Calculated properties

HSE06 hybrid DFT predicts that the oxygen vacancy with an added hydrogen atom near the interface of Al₂O₃ deposited on GaN(0001) (2.7 Å into the amorphous Al2O3 from interface 1, the Ga face, (0001), of GaN against Al2O3) (remark: one site in one model; includes a wider rearrangement of the stack; a lower structure may be missing; the passivant doesn't stay bonded at the defect; its depth differs with its charge; not checked against measurements) has a binding energy of H relative to an interstitial H 5.1 Å into the amorphous Al₂O₃, E_F at the valence-band maximum of GaN (positive = bound) of -1.63 eV and a binding energy of H relative to an interstitial H 5.1 Å into the amorphous Al₂O₃, E_F at the GaN midgap (positive = bound) of -1.63 eV.